Computed values

Hf1 Pd1 Ta1 Ti1 (No. 99) / GGA-PBEsol (remark: without LO-TO splitting) / ω_max(Γ) 245 cm⁻¹
K4Ta3NbO12 (Im-3m) / SevenNet-0 (machine-learned potential) (remark: without LO-TO splitting) / ω_max(Γ) 847 cm⁻¹
Cu3 Pd2 (No. 12) / MACE-MPA-0 (machine-learned potential) (remark: without LO-TO splitting) / ω_max(Γ) 202 cm⁻¹
Ag1 B2 Cu1 S4 (No. 82) / DFT-LDA (remark: without LO-TO splitting) / ω_max(Γ) 664 cm⁻¹
ZrNbV4 (F-43m) / GGA-PBEsol (remark: without LO-TO splitting) / ω_max(Γ) 310 cm⁻¹
Al3 P1 Sb2 (No. 119), ε_biax = +1% in the (110) plane / GGA-PBEsol (remark: without LO-TO splitting) / ω_max(Γ) 377 cm⁻¹
Ag1 Au1 K2 Te2 (No. 187) / optB88-vdW (remark: without LO-TO splitting) / ω_max(Γ) 142 cm⁻¹
Ca4 Mg1 Sr1 (No. 123) / SevenNet-0 (machine-learned potential) (remark: without LO-TO splitting) / ω_max(Γ) 168 cm⁻¹
Cu1 O2 S1 Si1 (No. 26), P = 1 GPa / rVV10 (remark: without LO-TO splitting) / ω_max(Γ) 904 cm⁻¹
Cd4ZnSeTe4 (I-4m2), -2.25% biaxial strain in the (001) plane, other dimensions held / GGA-PBEsol (remark: without LO-TO splitting) / ω_max(Γ) 194 cm⁻¹
ScNi4Pb (Cmmm) / GGA-PBEsol (remark: without LO-TO splitting) / ω_max(Γ) 334 cm⁻¹
Mo1 Pt4 (No. 87), ε_biax = -1% in the (001) plane / HSE06 hybrid DFT (remark: without LO-TO splitting) / ω_max(Γ) 180 cm⁻¹